Al2NP (P3m1), -2% (0001) biaxial strain / r²SCAN / average volume per atom 14.5 A^3/atom
Mg5S4Se (R3m) / r2SCAN0 / calculated Eg 4.86 eV